ScSbSe2Te (R3m), uniaxially strained by +2.25% along [1-100] by WC => calculated Eg^dir 0.562 eV
Fe (Fm-3m) by PET-OMat-S (machine-learned potential) => G_Hill 99.92 GPa, modulus of elasticity (Hill average) 229.4 GPa, c11 168.7 GPa, c12 78.70 GPa, c44 169.1 GPa, ν_VRH 0.148; vs observed: Fe (Im-3m): shear modulus = 80 GPa (99.9+% purity); Fe (α, Im-3m): Young's modulus = 210 GPa (293 K), Poisson's ratio = 0.29 (298 K)